Simulation summary

| Crystal | Symmetry | Case | Theory | Remark | Result |
|---|---|---|---|---|---|
| SiGe | R3, #146 | at 7.5 GPa | DFT (PBEsol) | - | average volume per atom 17.7 Å^3/atom |
| BaMgHg2Al2 | P-3m1 | on the lattice of BaMgAu2Al2 | DFT-LDA | - | D(E) averaged from about 0.2 eV below to about 0.2 eV above EF 0.417 states/eV per atom |
| Li2HgSiS2Se2 | C2, #5 | - | HSE06 hybrid DFT | - | theoretical minimum direct band gap 2.624 eV |
| FeCo2In2Ga2 | Fmmm, #69 | - | SevenNet-l3i5 (machine-learned potential) | - | compression modulus 107 GPa |
| KHClI | Pm, #6 | - | PBEsol+D3(BJ) | - | theoretical minimum direct band gap 4.075 eV |
| PdAuIn2 | Fm-3m | - | BEEF-vdW | without LO-TO splitting | highest phonon wavenumber at q = 0 (without LO–TO splitting) 115 cm^-1 |
| Cs2ThCl4I2 | C2/m, #12 | - | HSE06 hybrid DFT | - | theoretical VBM–CBM gap 5.18 eV |
| Zr3Te2 | I4/mmm, #139 | - | optB88-vdW | - | D(E) averaged from about 0.2 eV below to about 0.2 eV above EF 0.601 states/eV per atom |